Calculated properties

formula	system	theory	remark	log10 k_fwd (k_fwd in s⁻¹, adsorbed reactant) at 250 °C
clean Cu(111) surface	reaction RuO4 → RuO3* + O* at a full inhibitor layer of butanethiol (bound by BuSH → C4H9S* + ½ H2; 6.1 per nm²), 10 Pa gas pressure, 1.48 nm² cell	transition-state theory on rev-vdW-DF2//r2SCAN+rVV10	not checked against measurements; from a constrained structure, not a true saddle; the adsorbed precursor is ionized, so this holds only at about one per cell; the inhibitors move aside, over an unknown barrier; the top may be a constrained point on the way into the layer; the top of the way in, as none of the reaction's own was located; with estimated vibrations	-2.8
bare W(110)	reaction MoCp2H2 → MoH(C5H5)2* + H* (MoCp2H2 = bis(cyclopentadienyl)dihydridomolybdenum) at a full inhibitor layer of butanethiol (bound by BuSH → C4H9S* + ½ H2; 6.1 per nm²), less one molecule per cell,, 1.48 nm² cell, gas at 10 Pa	transition-state theory on optB88-vdW//r2SCAN+rVV10	not checked against measurements; from a constrained structure, not a true saddle; other bonds change too; the inhibitors move aside, over an unknown barrier; the reference layer relaxed to a lower form; the top may be a constrained point on the way into the layer; with estimated vibrations	-7.4
amorphous SiO2 surface bearing 4.1 OH groups per nm²	reaction O-[C5H10F3Si]* + HfCl4 → O-HfCl3* + [C5H10F3Si]Cl at a full inhibitor layer of (dimethylamino)dimethyl(3,3,3-trifluoropropyl)silane (bound by SiMe2(C2H4CF3)(NMe2) + H* → SiC5H10F3* + C2H7N; 2.1 per nm²), 10 Pa gas pressure, 1.45 nm² cell	transition-state theory on rev-vdW-DF2//r2SCAN+rVV10	not checked against measurements; one patch of a glass that a learned potential made; the slab has a lower form; with estimated vibrations	-6.5
clean TiN(100) surface	reaction GaMe3 → GaMe2* + Me* (GaMe3 = trimethylgallium) at a full inhibitor layer of aniline (bound by aniline → C6H6N* + ½ H2; 4.5 per nm²), 10 Pa gas pressure, 1.78 nm² cell	transition-state theory on optB88-vdW//r2SCAN+rVV10	not checked against measurements; from a constrained structure, not a true saddle; with estimated vibrations	-12.0
amorphous HfO2 surface bearing 6.7 OH groups per nm²	reaction [C6H6N]* + ZrCl4 → Cl* + [C6H6N]ZrCl3 at a full inhibitor layer of aniline (bound by aniline + OH* → C6H6N* + H2O; 4.2 per nm²), 10 Pa gas pressure, 1.19 nm² cell	transition-state theory on rev-vdW-DF2//r2SCAN+rVV10	not checked against measurements; one patch of a glass that a learned potential made; with estimated vibrations	0.5
wurtzite CoO(0001) with 5.7 bridging OH per nm² (a model of native cobalt oxide)	reaction RuCpEt(CO)2 → Ru(C5H5)(CO)2* + Et* (RuCpEt(CO)2 = dicarbonyl(cyclopentadienyl)(ethyl)ruthenium), 10 Pa gas pressure, 1.40 nm² cell	transition-state theory on optB88-vdW//r2SCAN+rVV10	r2SCAN+rVV10 missed its lab check on sticking probabilities; a lower path may exist; the saddle may be that of another motion; this method nearly closes the oxide's gap; with estimated vibrations	-1.4
clean Ru(0001) surface	reaction Ru(tmm)(CO)3 → C7H5O3Ru* + H* (by C-H scission; Ru(tmm)(CO)3 = tricarbonyl(trimethylenemethane)ruthenium) at a full inhibitor layer of 1,2-ethanedithiol (bound by ethanedithiol → C2H5S2* + ½ H2; 3.2 per nm²), 10 Pa gas pressure, 1.57 nm² cell	transition-state theory on optB88-vdW//r2SCAN+rVV10	not checked against measurements; with estimated vibrations	2.6
clean Co(0001) surface	reaction [C6H17N2Si]* + Ru(EtCp)2 → EtCp* + [C6H17N2Si]Ru(EtCp)* (Ru(EtCp)2 = bis(ethylcyclopentadienyl)ruthenium) at a full inhibitor layer of bis(dimethylamino)dimethylsilane (bound by SiMe2(NMe2)2 → SiC6H17N2* + ½ H2; 0.7 per nm²), 10 Pa gas pressure, 1.47 nm² cell	transition-state theory on optB88-vdW//r2SCAN+rVV10	not checked against measurements; from a constrained structure, not a true saddle; with estimated vibrations	-8.6
model native oxide of Mo: a-MoO3, 4.1 OH nm⁻²	reaction O-H* + Ru(EtCp)(NC4H4) → O-Ru(NC4H4)* + EtCpH (Ru(EtCp)(NC4H4) = (ethylcyclopentadienyl)(pyrrolyl)ruthenium), 10 Pa gas pressure, 1.46 nm² cell	transition-state theory on r2SCAN+rVV10	this method missed its lab check on sticking probabilities; one patch of a glass that a learned potential made	-1.7
amorphous Si2N2O (1.7 NH2/nm², 3.4 OH/nm², 3.4 NH/nm²)	reaction N-H* + Ru(PhEt)(Et-chd) → N-Ru(PhEt)(Et-chd·H)* (Ru(PhEt)(Et-chd) = (1-ethyl-1,4-cyclohexadiene)(ethylbenzene)ruthenium), 10 Pa gas pressure, 1.18 nm² cell	transition-state theory on HSE06-D3(BJ)//r2SCAN+rVV10	r2SCAN+rVV10 missed its lab check on sticking probabilities; a lower path may exist; its edge-sharing tetrahedra may be unusually reactive; one patch of a glass that a learned potential made; the slab has a lower form; with estimated vibrations	-5.6
a-Si3N4 with 4.3 NH2/nm² and 4.3 NH/nm²	reaction N-H* + Hf(NMe2)4 → N-Hf(NMe2)3* + HNMe2 (Hf(NMe2)4 = tetrakis(dimethylamido)hafnium) at a full inhibitor layer of 1,2-ethanedithiol (bound by ethanedithiol + NH2* → C2H5S2* + NH3; 3.4 per nm²), less one molecule per cell,, 10 Pa gas pressure, 1.16 nm² cell	transition-state theory on ωB97M-V//r2SCAN+rVV10	not checked against measurements; its edge-sharing tetrahedra may be unusually reactive; one patch of a glass that a learned potential made; the reference layer relaxed to a lower form; the slab has a lower form; with estimated vibrations	-8.9
bare WC(0001), ending in W	reaction Hf(NMe2)4 → Hf(NMe2)3* + NMe2* (Hf(NMe2)4 = tetrakis(dimethylamido)hafnium) at a full inhibitor layer of aniline (bound by aniline → C6H6N* + ½ H2; 3.4 per nm²), 0.88 nm² cell, gas at 10 Pa	transition-state theory on optB88-vdW//r2SCAN+rVV10	not checked against measurements; crowded by its periodic images; from a constrained structure, not a true saddle; the layer has a lower form; with estimated vibrations	-56.3